Calculated properties

With r2SCAN meta-GGA, we obtain for orthorhombic NiTa3N in Cmcm, no. 63 a density of 14.98 g/cm³, an energy above competing phases of 80 meV/atom, a cohesive energy of 7.37 eV/atom and a states at Fermi level of 0.75 per eV per atom.
Calculations on tetragonal OsGaSr2O6 in P4/mmm, no. 123 with HSE06 hybrid DFT yield an energy of formation of -2.09 eV per atom.
With the learned potential PET-MAD, at its own relaxed structure and not DFT's, we obtain for cubic Rh16Th6Si7 in Fm-3m, no. 225 a volume in a learned potential, at its own relaxed structure of 16.58 Å³ per atom, a formation energy in a learned potential, at its own relaxed structures of -0.985 eV per atom and an energy above rivals in a learned potential, at its own relaxed structures of 99 meV per atom.
With r2SCAN+U, we obtain for orthorhombic MoVCrO6 in Pmn2_1, no. 31 an energy of formation of -2.26 eV per atom.